Computed values

DFT (PBE) run on Pb3Bi5SbTe12, nanosheet finished: conduction-band effective mass = 0.10 m0
DFT (PBEsol) run on tetragonal ordered Sn0.5Si0.5O2 in I41md finished: conduction-band effective mass = 0.28 m0
DFT (PBE) run on rhombohedral ordered In0.5Ga0.5AlO3 in R3 finished: conduction-band effective mass = 0.29 m0
r2SCAN+D3(BJ) run on monoclinic Sn3SSe5 in Cm, nanosheet, 2 monolayers (remark: doubtful) finished: conduction-band effective mass = 0.32 m0
DFT-LDA run on trigonal CdH2O2 in P-3m1 finished: conduction-band effective mass = 0.31 m0
DFT-LDA run on TiSn4S10 in C2/m (remark: doubtful: the gap is so narrow that the bands may be inverted) finished: conduction-band effective mass = 1.31 m0
rSCAN run on tetragonal Ba2AlNbO6 in P4/mmm (remark: doubtful) finished: conduction-band effective mass = 0.45 m0
DFT (PBEsol) run on GeSnSiN4 in Pm finished: conduction-band effective mass = 0.28 m0
PBEsol+U run on tetragonal Sr2Pb2ZrSnTi2O12 in I4mm (remark: doubtful) finished: conduction-band effective mass = 0.79 m0
optB86b-vdW run on BiSbNb2Cl16 in C2 finished: conduction-band effective mass = 2.30 m0
PBE+D3(BJ) run on monoclinic AuCuO4F2 in C2 finished: conduction-band effective mass = 0.91 m0
r2SCAN+D3(BJ) run on rhombohedral ordered In0.5Ga0.5S0.5Se0.5 in R3m finished: conduction-band effective mass = 0.17 m0
r2SCAN meta-GGA run on monoclinic ordered Cd0.5Mg0.25Zn0.25Se in Pm finished: conduction-band effective mass = 0.14 m0
DFT (PBEsol) run on BaSrSn2O4 in P21 finished: conduction-band effective mass = 0.69 m0
rVV10 run on hexagonal Sn2GeSi3C6 in P-62m finished: conduction-band effective mass = 0.42 m0
WC run on rhombohedral ordered In0.5Ga0.5BiO3 in R3 finished: conduction-band effective mass = 1.10 m0
r2SCAN meta-GGA run on Y2ScInAl8N12 in Cm finished: conduction-band effective mass = 0.43 m0
r2SCAN+rVV10 run on MnP2SnS6 in C2 (remark: doubtful) finished: conduction-band effective mass = 0.91 m0
DFT (PBEsol) run on monoclinic ordered LiTa0.5Nb0.5O3 in C2 finished: conduction-band effective mass = 1.67 m0
DFT-LDA run on tetragonal ordered Ga0.5Al0.5N in P-4m2 finished: conduction-band effective mass = 0.26 m0
r2SCAN meta-GGA run on monoclinic HfSnGe4Si2O16 in Cm finished: conduction-band effective mass = 0.33 m0
DFT-LDA run on rhombohedral NaInF4 in R-3m finished: conduction-band effective mass = 0.54 m0
PBE+D3(BJ) run on orthorhombic Sn3ZnO4 in Amm2 finished: conduction-band effective mass = 0.38 m0
DFT (PBE) run on monoclinic ordered Sc0.5In0.25Al0.25N in C2/m (remark: doubtful) finished: conduction-band effective mass = 0.63 m0